DFT results

Ba,Ta-codoped polar orthorhombic ZrO2 (Pca2₁) with 6.25% Ba and 12.5% Ta on the cation sites, stress-free, one quasi-random Zr26Ta4Ba2O64 cell by r2SCAN+rVV10 → effective coordination number of tantalum 6.5, mean bond length of tantalum atoms 2.042 Å, effective coordination number of zirconium 6.6, mean bond length of zirconium atoms 2.146 Å, effective coordination number of barium 6.8, mean bond length of barium atoms 2.515 Å